First-principles data

* germanium-arsenic-selenium glass (30 at.% Ge, 29 at.% As and 41 at.% Se): r2SCAN (remark: a learned potential made the glass) static relative permittivity εr 12.7
* Si-Al-O glass (cation ratio Si:Al = 65:35): r2SCAN (remark: a learned potential made the glass) static relative permittivity εr 4.57
* amorphous Si59Al31Ca10 oxide: r2SCAN (remark: a learned potential made the glass) static relative permittivity εr 5.42
* IGZO glass (In:Zn:Ga = 82:12:6): r2SCAN (remark: a learned potential made the glass) static relative permittivity εr 15.3